Within the Bethe-Salpeter equation for an X-ray absorption spectrum (on r2SCAN's bands), potassium tetratitanate [#12] (remark: at one of O's 9 sites) is found to have a BSE absorption cross-section at the first O K-edge peak of 1.60 Mb.

Within phonons alone in r2SCAN, at 300 K, beta-lithium aluminide [#227] is found to have an electron λ_mfp (300 K, r2SCAN, any SOC correction applied) of 15.7 nm and a phonon-limited electrical resistivity at 300 K (r2SCAN, including any spin-orbit correction) of 39.18 uOhm cm.

Within perturbation theory (r2SCAN), cuprous sulfide [#96] (temperature: 600, bands: hse06, carriers: electrons, doping: 19) is found to have a high-frequency dielectric constant used as input to AMSET of 11.7.

AgCuIn2Te2Se2 [C2] was studied in Boltzmann equation in r2SCAN+rVV10, where its relative coherence contribution to the lattice thermal conductivity at 300 K (dispersion-corrected r2SCAN) equals 4.54 %, its ratio of κL in the most conductive direction to that in the least conductive at 300 K (Boltzmann transport, r²SCAN) equals 1.28, its 300 K lattice thermal conductivity (LTC) in the lowest-κ direction from r2SCAN Boltzmann transport calculations equals 1.82 W/mK, its mean phonon Γ/ω (r2SCAN+vdW, 300 K) equals 3.5 % and its κl,avg (300 K, phonon BTE, r2SCAN) equals 2.08 W/mK.

Within G₀W₀@r2SCAN, Zr₂AsS [#160] is found to have a hot-electron lifetime at 2 eV (G0W0) of 4.4 fs, an inelastic mean free path of electrons at 2 eV from one-shot GW of 1.8 nm, an inelastic mean free path of electrons at 5 eV from one-shot GW of 0.6 nm, a G0W0 hole lifetime at 2 eV of 5.0 fs and an inelastic scattering length of holes at 2 eV in the G0W0 approximation of 2.1 nm.

The (10-11) surface of Ge3N4 [P31c] was studied in r2SCAN (remark: may be polar), where its specific surface energy equals 2.23 J m-2.

Within r2SCAN, the (001) surface of Bi5Rh2O12 [C2/m] is found to have a specific surface energy of 0.45 J m-2.

Within Ziman's formula (on r2SCAN's electron-phonon coupling, with PBEsol's spin-orbit correction), Sc₄GeTe₃ [#12] (spin-orbit: if heavy) is found to have a r2SCAN phonon-limited temperature coefficient of resistivity α at 300 K with any correction for spin-orbit coupling of 0.364 % per K.